Simulation summary

r2SCAN run on one additional F atom incorporated in an amorphous Ta50C25N25 matrix, average over structural models, each at its lowest-energy site (remark: a most stable site has a host atom moved to another place, and a lower one may have been missed; a learned potential made the glass) finished: first-neighbour distance of F = 2.15 Å, coordination of F = 4